DFT results

orthorhombic Al1 Na1 Se4 Zn2 (space group Ama2, No. 40) | r2SCAN (remark: doubtful: it includes the strain energy of another functional's geometry) | formation energy -0.9 eV per atom
orthorhombic Lu2 Si2 Zn1 (space group Immm, No. 71) | r2SCAN | formation energy -0.7 eV per atom
orthorhombic Co1 Ge1 Ni2 Si4 (space group Pmm2, No. 25) | r2SCAN (remark: doubtful: it includes the strain energy of another functional's geometry) | formation energy 0.0 eV per atom
monoclinic Hf1 O6 Sr2 Zr1 (space group P21/c, No. 14) | LDA (remark: doubtful: it includes the strain energy of another functional's geometry) | formation energy -3.9 eV per atom
rhombohedral S1 Se3 Te1 Zn5 (space group R3m, No. 160) | PET-OMat-S (machine-learned potential) | formation energy -0.4 eV per atom
Au2GeS3 (space group Imm2) | PET-OMat-S (machine-learned potential) | formation energy 0.0 eV per atom
trigonal Cu2 Ni1 (space group P-3m1, No. 164) | LAK | formation energy 0.1 eV per atom
orthorhombic O6 Pt3 Tc1 (space group Cmmm, No. 65) | r2SCAN | formation energy -0.6 eV per atom
Ir2Sb3N (space group P21) | BLYP (remark: doubtful: it includes the strain energy of another functional's geometry) | formation energy 0.3 eV per atom
Bi2Os2O7 pyrochlore | r2SCAN | formation energy -1.1 eV per atom
trigonal Mo1 S3 Se1 V1 (space group P3m1, No. 156) | HSE06+D3(BJ) | formation energy -1.0 eV per atom
Rb6Bi2SC4O16 (space group Fd-3) | MACE-MPA-0 (machine-learned potential) | formation energy -1.7 eV per atom